{"compound": "silicon", "system": "interstitial ruthenium atom (Ru_i), charge -1, spin 1/2, about D2d symmetry, nucleus: Si with 4 Si at 2.31 to 2.35 Å, 4.75 Å from the atom with the most spin, mean of 4 alike", "method": "HSE06", "remark": "the isotropic part lacks core polarization", "²⁹Si isotropic hyperfine coupling constant [MHz]": 4.52, "²⁹Si dipolar hyperfine coupling T (A∥ = a_iso + 2T) [MHz]": -0.08}
{"compound": "beta-Si3N4", "space_group": "P63/m", "system": "Sb on N's site, charge -1, spin 1/2, on the N site with 3 Si at a mean 1.74 Å, about Cs symmetry, nucleus: Si with 4 N at 1.68 to 1.75 Å, 3.1 Å from the atom with the most spin, mean of 2 alike", "method": "HSE06", "remark": "this charge is never the stable one; the isotropic part lacks core polarization", "²⁹Si isotropic hyperfine coupling constant [MHz]": -103, "²⁹Si dipolar hyperfine coupling T (A∥ = a_iso + 2T) [MHz]": -5.64}
{"compound": "4H-silicon carbide", "system": "fluorine-phosphorus pair (F_C–P_Si), 4H polytype, charge +1, spin 1/2, on the hexagonal site of Si and the quasi-cubic site of C, about C1 symmetry, nucleus: Si with 4 C at 1.88 to 1.89 Å, 2.94 Å from the atom with the most spin", "method": "HSE06", "remark": "the isotropic part lacks core polarization", "²⁹Si isotropic hyperfine coupling constant [MHz]": -37.3, "²⁹Si dipolar hyperfine coupling T (A∥ = a_iso + 2T) [MHz]": -2.44}
{"compound": "α-quartz SiO2", "space_group": "P3221", "system": "Zr on Si's site, charge -1, spin 1/2, about C2 symmetry, nucleus: Si with 4 O at 1.60 to 1.62 Å, 4.96 Å from the atom with the most spin, mean of 2 alike", "method": "DD-PBE0 on HSE06 geometries", "remark": "a lower, rearranged state exists; the isotropic part lacks core polarization", "²⁹Si isotropic hyperfine coupling constant [MHz]": -3.00, "²⁹Si dipolar hyperfine coupling T (A∥ = a_iso + 2T) [MHz]": -0.20}